Calculated properties

Formula, Space group, Case, Functional, Remark, Optimal orientation-averaged n-type S²σ from a model fitted to full e-ph matrix elements [μW/(cm K²)]
β-gallium oxide, "C2/m, #12", carriers: electrons, "a model fitted to full electron-phonon transport (PBEsol, on bands fitted to HSE06's)", not converged, 4.4
B2AsP, Pna21, -, "a model fitted to full electron-phonon transport (PBEsol, on bands fitted to HSE06's, with spin-orbit coupling)", -, 110
CsSb3O8, "P-3m1, #164", carriers: electrons, "a model fitted to full electron-phonon transport (PBEsol, on bands fitted to HSE06's)", -, 1.9
2H-molybdenum disulfide, -, carriers: electrons, "a model fitted to full electron-phonon transport (PBEsol, on bands fitted to HSE06's, with spin-orbit coupling)", -, 59